Simulation summary

When ordered In0.5Ga1.5O3 (R3) (+2.4% uniaxial strain along [0001], other dimensions held) is calculated with PET-OMAD-S (machine-learned potential) (remark: without LO-TO splitting), the maximum zone-center phonon frequency (no LO-TO splitting) is 622 1/cm. When Rb2LiBiCl6 (P4/mmm) is calculated with DFT-PBE, the directional harmonic mean hole mass ⟨1/mh*⟩⁻¹ is 2.077 m_0. When LiCdF3 (Pm-3m) is calculated with SevenNet-0 (machine-learned potential) (remark: without LO-TO splitting), the maximum zone-center phonon frequency (no LO-TO splitting) is 437 1/cm. We ran PET-MAD-S 1.6 (machine-learned potential) on Sr2Hg4CdIn (R-3m) (+0.8% uniaxial strain along [1-100]) and found that its strain-induced change in total energy is 0.140 meV/atom and its tension-positive uniaxial stress is 0.193 GPa. When orthorhombic perovskite CaMnO3 (spins alternating (110) planes) is calculated with DFT-r2SCAN, the volumetric mass density is 4.612 g/cm3 and the mean NN distance is 1.980 Å. We ran AM05 on rutile SnO2 (+3.6% shear strain between [100] and [001]) and found that its strain-induced change in total energy is 3.929 meV/atom and its tangential stress is 2.734 GPa. When ordered Hf0.25Zr0.25Ti0.5S2 (P422) is calculated with DFT-PBEsol, the volumetric mass density is 4.543 g/cm3, the mean NN distance is 2.376 Å, the lattice parameter a is 6.187 Å, the c-axis length is 5.938 Å and the mean radius of the first coordination shell around the sulfur site is 2.322 Å. We ran DFT-r2SCAN on AuAg12In3 (Pmmm) (+1.6% uniaxial strain along [010]) and found that its lattice parameter a is 4.149 Å, its lattice constant b is 6.007 Å, its c-axis length is 11.69 Å, its volumetric mass density is 10.46 g/cm3, its mean NN distance is 2.907 Å and its min. Ag–1NN distance is 2.871 Å.